First-principles data

Formula & Symmetry & Case & Functional & Remark & Result \\
\hline
4H-SiC(0001) with one OH on every top-layer Si atom & - & ordered monolayer of the silanetriol C2H8O3Si (O-H* + R-Si(OH)3 → O-Si(OH)2R* + H2O, R = ethyl), molecules packed at 3.49 per nm², 2 to a cell & BEEF-vdW on rev-vdW-DF2 geometries & this kind of calculation missed its lab check; on the hexagonally stacked one of this polytype's two terraces; such changes were mostly too negative; the silanes aren't cross-linked; the uncoated slab has two close forms, which differ in work function & coating-induced vacuum level shift without band bending 0.53 eV \\
Al(EtCp)(CH3)2 adsorbed on Al-terminated NiAl(100) & - & - & rev-vdW-DF2 & this method missed its lab check on binding energies; an adsorbate's ring lies on the surface, and has nearly left its metal & free energy of adsorption with harmonic vibrational contributions at 200 °C and 10 Pa -1.31 eV; free energy of adsorption with harmonic vibrational contributions at 300 °C and 10 Pa -0.97 eV; free energy of adsorption with harmonic vibrational contributions at 400 °C and 10 Pa -0.63 eV \\
the reaction HCl* → Cl* + H* on Si-terminated tetragonal WSi2(112) precovered with 8.0 Cl per nm² & - & 1.24 nm² cell & harmonic transition-state theory on rev-vdW-DF2 & this method missed its lab check on clean surfaces' barriers; the surface itself rearranges; the layer rearranges into a lower form than its reference; the layer has a lower arrangement that the search missed; counts from the reactant's rearranged layer; may include a further rebuilding of the surface & log₁₀ of the forward rate constant kf (s⁻¹) at 200 °C 6.0; log₁₀ of the forward rate constant kf (s⁻¹) at 300 °C 6.9; log₁₀ of the forward rate constant kf (s⁻¹) at 400 °C 7.5 \\
Zn-doped BaTiO₃ perovskite (1 Zn replacing Ba per 8 f.u.) & - & P4mm, relaxed at zero stress, pseudocubic axes a ≤ b ≤ c, monodomain, mechanically clamped response at 0 K & LDA & the same calculation in r2SCAN+rVV10 missed its lab check; the cell is polar, so this may be a frozen ferroelectric's response & secant permittivity along b between ±1 MV/cm 113; induced dielectric polarization P_ind (E ∥ b, 1 MV/cm) 9.90 μC/cm²; energy storage density at 1 MV/cm along b 4.36 J/cm³ \\
wurtzite aluminum nitride & P6₃mc, no. 186 & Ti_Al–C_N, charge -1, spin 1/2, about Cs symmetry, nucleus: C with 3 Al at 1.89 to 1.92 Å and 1 Ti at 1.93 Å, part of the defect, 1.93 Å from the atom with the most spin & PBEsol on HSE06 geometries & - & isotropic ¹³C hyperfine coupling constant -10.0 MHz; b(¹³C) (where A∥ = a + 2b) 1.34 MHz; Voronoi spin population of the atom -0.017 electrons \\
fluorinated anatase TiO₂(101) at 10.3 F/nm² & - & reaction Ti(NH3)2* + 4 F* → Ti vacancy + TiF4(NH3)2(g) at a top Ti atom (originally bonded to 4 O and 2 F), surface area of 1.16 nm² per cell & rev-vdW-DF2//r²SCAN+rVV10 & not checked against measurements; a state may be metastable & energy cost of releasing the etch product from the surface into the gas phase 2.90 eV \\
ZnSnO₃ glass & - & reaction Zn-O + HCl → Zn-Cl + H-O of one molecule with one Zn-O bond, at one 2 Å bond picked for a low transition state and for a low product, with the attacked Zn bonded to 4 O, and the leaving O to 1 Zn and 2 Sn at angles of 102° and 117° to the bond & r²SCAN+rVV10 & a learned potential made the glass; other bonds change too; the molecule falls apart with no barrier; includes a lasting rearrangement of the glass & ΔZPE of reaction (vs. free molecule + bare glass) 0.17 eV \\
hydroxylated wurtzite ZnO(0001), with 5.6 bridging OH per nm² & - & C atom (bonded to 3 H and C; one of 2 alike) of intact adsorbed ZnEt2, coverage 0.92 per nm² & HSE06 ΔSCF on r²SCAN+rVV10 geometries & not checked against measurements; the slab has an unscreened polarization field; at best metastable, as a reacted form is lower; a bond of the surface opens & C 1s chemical shift with respect to C bonded to 3 H and C in diethylzinc vapor -2.13 eV \\
the reaction Ni(CH2CHCH2)2* → Ni(CH2CHCH2)(CH2CHCH)* + H* on Ni/Si-terminated NiSi(111) precovered with 5.2 Cl per nm² & - & 1.16 nm² cell & optB88-vdW//rev-vdW-DF2 & the same calculation in rev-vdW-DF2 missed its lab check on clean surfaces' barriers; the barrier may be too high, as the path starts above the reactants' lowest state; the layer rearranges into a higher form than its reference, and a lower one may exist; the search may have missed a lower arrangement of the layer & transition-state level on the energy profile, with the gas-phase reactant as zero -0.43 eV \\
bare Al(111) surface & - & etch step CH3F(g) → CH3 (on 1 Al) + F (on 1 Al) (CH3F breaking its C-F bond), surface area of 1.10 nm² per cell & rev-vdW-DF2//r²SCAN+rVV10 & not checked against measurements & pre-reaction adsorption energy, negative for a bound state -0.18 eV; product energy with respect to the separated reactants -2.01 eV \\
amorphous In-Ga-Zn oxide (In:Ga:Zn = 2:3:1) & - & In atom (bonded to 6 O at 2.11 to 2.39 Å), defect-free, quenched sample 8 & r²SCAN with semicore states & such values missed their lab check, which had only other elements; a learned potential made the glass; the sign means little, as η is near 1 & ¹¹⁵In nuclear quadrupole coupling constant (C_Q) 158 MHz \\
single Ir adatom at an A step (with a square microfacet) of Au(111) & - & - & r²SCAN+rVV10 & this method missed its lab check on metal adatoms; the adatom is metastable, as it's lower once it enters or rearranges the surface & energy change on adsorbing a free atom at the step's foot (negative if bound) -4.855 eV \\
a 3-atom Ti cluster on β-Si3N4(10-10) with 4.5 NH2 and 4.5 NH per nm² & - & lowest form found, unreacted with the surface & r²SCAN+rVV10 & this method missed its lab check; may include a change of the surface itself; rests on an intact structure that is metastable against reacting with the surface; the flat form isn't level & binding energy per atom relative to isolated adatoms (positive = bound) 1.14 eV; detachment energy of one atom to an isolated adatom 2.47 eV; per-atom energy with the bulk metal as zero 2.27 eV; per-atom atomisation energy of the adsorbed cluster into gas-phase atoms, leaving the clean slab 2.61 eV \\
adsorbed In5 cluster on the basal plane of monolayer 1T-PtSe₂ & - & lowest-lying isomer found, unreacted with the support & r²SCAN+rVV10 & this method missed its lab check & binding energy per atom relative to isolated adatoms (positive = bound) 0.18 eV; detachment energy of one atom to an isolated adatom 0.23 eV; per-atom atomisation energy of the adsorbed cluster into gas-phase atoms, leaving the clean slab 2.00 eV; dissociation energy into adsorbed 3-atom and 2-atom clusters 0.61 eV \\
otherwise bare Si(001)-2×1 & - & band of the Sn-H stretch of SnH bonded to three Si (one mode per cell) at the reacting site before the step H* + H* → H2(g) (at the two atoms of one dimer (Si-H and Sn-H)), in-plane cell area of 2.4 nm² & r²SCAN+rVV10 & not checked against measurements & out-of-plane IR intensity per cell 39 km/mol \\
single Cd atom on freestanding h-BN monolayer with a 21.8° tilt grain boundary of pentagon-heptagon (5-7) pairs containing N-N bonds & - & relaxed adsorption geometry, approach from above & r²SCAN+rVV10 & this method missed its lab check & out-of-plane position relative to the sheet centre plane 3.15 Å \\
an extra Rh atom in amorphous SiO2 of ordinary density, built by bond switching & - & charge -1, Fermi level at mid-gap, mean over cells' lowest sites & HSE06 on r²SCAN geometries & not checked against measurements; the glass is a bond-switching model & formation energy with μ_Rh set to the energy of an isolated Rh atom 0.81 eV \\
pre-reactive complex of the abstraction IrCl(CO)₃ + SiH₃ → Ir(CO)₃ + SiH₃Cl in the gas phase & - & spin-1/2 state & PW6B95-D3(BJ)//ωB97X-D3(BJ) & not checked against measurements; strong spin-orbit coupling is left out & enthalpy relative to the separated reactants at 298 K -144.2 kJ mol⁻¹ \\
zinc-doped Hf₀.₅Zr₀.₅O₂ in the polar Pca2_1 phase, Zn on 3.12% of cation sites with compensating V_O on 1.56% of O sites & - & Zr₁₆Hf₁₅ZnO₆₃ SQS (one configuration), (001) film strained biaxially by -2%, collective polarization reversal, o-t-o path & r2SCAN & not checked against measurements & polarization reversal barrier 51.7 meV per formula unit; end-point energy difference of the switching path (final minus initial) at fixed dopant arrangement 12.9 meV per formula unit; spontaneous polarization Ps (half the switched charge along c) 54.3 μC/cm² \\
zinc-blende gallium phosphide & - & Si_Ga–N_P, charge state 0, C_3v symmetry & PBEsol at r²SCAN's lattice & - & N–Si bond length at the defect (64-site supercell, single k-point) 1.847 Å \\
ceria (CeO₂) & - & vanadium-for-Ce substitution & G₀W₀@r²SCAN + r²SCAN relaxation energies & less sure for a partly filled d or f shell; r2SCAN misplaces the host's 4f levels; the host's gap may be too narrow; not converged with the cell's size; not checked against measurements & (2+/+) double donor level above the valence band 0.21 eV \\
bare Ru(0001) & - & surface Ru atom (bonded to 9 Ru, and to 2 C of the adsorbate; 0.2 Å above the adsorbate-free surface's top heavy atom; one of 2 alike) beside intact adsorbed dicobalt hexacarbonyl tert-butylacetylene, coverage 0.63 per nm² & r²SCAN ΔSCF on r²SCAN+rVV10 geometries & its lab check passed, but had no case like this; partly dissociated, with a bond stretched by over 18% & Ru 3d5/2 BE (vs. EF, one-point calibration to experiment) 279.72 eV; ΔBE(Ru 3d5/2) vs. the substrate peak -0.28 eV; initial-state term of ΔEB(Ru 3d5/2) relative to the substrate line -0.27 eV; Ru 3d5/2 XPS shift due to final-state effects, measured from the substrate's own peak -0.01 eV \\
bare W(110) & - & surface W atom (bonded to H and 10 W; level with the adsorbate-free surface's top heavy atom; one of 3 alike) beside the adsorbed product of the step Me* → CH2* + H* (earlier: Me is adsorbed alone), coverage 0.88 per nm² & r²SCAN ΔSCF on r²SCAN+rVV10 geometries & its lab check passed, but had no case like this; the product may have lower forms & W 4f7/2 BE (vs. EF, one-point calibration to experiment) 31.24 eV; ΔBE(W 4f7/2) vs. the substrate peak -0.15 eV; initial-state term of ΔEB(W 4f7/2) relative to the substrate line 0.07 eV; W 4f7/2 XPS shift due to final-state effects, measured from the substrate's own peak -0.22 eV \\
Si dangling bond (backed by two Si and one O) with added SH near the interface of La-doped HfO2/SiO2 on Si(001) & - & 0.4 Å deep in Si, interface 4, bottom Si(001)/SiO₂ interface & HSE06 & one site in one model; shallow levels aren't counted; a lower structure may be missing; its depth differs with its charge & stable defect charge state q from VBM to CBM of Si 0.00 e \\